ωB97X-D3(BJ) run on protolytic elimination of HCl from VOCl3 + H2O2 to form VO(OOH)Cl2 in the gas phase finished: V-O distance (new bond in the first product) = 1.77 Å, V-O Mayer bond order (new bond in the first product) = 1.22, Hirshfeld charge on the V in the first product = 0.48 e, H-Cl distance (new bond in the second product) = 1.28 Å, H-Cl Mayer bond order (new bond in the second product) = 0.99